{"formula": "lanthanum aluminate", "sg": "Cmcm", "case": "Al_La, at (0.33, 0, 0) on a 8e lattice site", "xc": "r2SCAN with HSE06 band edges", "no. of unpaired e⁻ (charge +1)": 1, "no. of unpaired e⁻ (charge 0)": 0.00, "no. of unpaired e⁻ (charge -1)": 1, "no. of unpaired e⁻ (charge -2)": 0.00}